Calculations on monoclinic Hg<sub>2</sub>S<sub>3</sub>SeZn<sub>2</sub> (space group Cm) with Stillinger-Weber (force field) yield a shear modulus (VRH average) of 26.17 GPa, a Young's modulus E in the Hill approximation of 69.99 GPa, a Poisson's ratio (Voigt–Reuss–Hill average) of 0.337, a polycrystalline longitudinal elastic wave velocity v<sub>l</sub> of 4.106 km s⁻¹, a v<sub>t</sub> (polycrystal) of 2.034 km s⁻¹ and a Debye temperature from elastic wave velocities of 238.3 K.
With EAM (force field), we obtain for tetragonal Al<sub>3</sub>Cu<sub>4</sub>W (space group P4/mmm) (remark: doubtful: it relaxed to a cell whose proportions differ from the given one's by over 8%) a shear modulus (VRH average) of 31.86 GPa, a Young's modulus E in the Hill approximation of 87.11 GPa, an elastic modulus C<sub>11</sub> of 162.4 GPa, an elastic modulus C<sub>12</sub> of 89.20 GPa, an elastic modulus C<sub>13</sub> of 103.7 GPa and an elastic modulus C<sub>33</sub> of 105.1 GPa.